r²SCAN predicts that a near-interface F-decorated C_Si defect in the polar-face SiO2/4H-SiC stack (3.2 Å deep in 4H-SiC, interface 1, Si-face (0001) 4H-SiC/SiO2) (remark: one site in one model; includes a wider rearrangement of the stack; not checked against measurements) has a binding energy (positive if bound) relative to interstitial F 7.3 Å into the 4H-SiC (Fermi level at the VBM of 4H-SiC) of 2.57 eV.